Simulation summary

crystal, symmetry, theory, electronic part of the relative permittivity (ε_el)
orthorhombic TmFeO₃, -, B3LYP, 5.25
tetragonal TbPO₄, I4₁/amd, HSE06, 3.02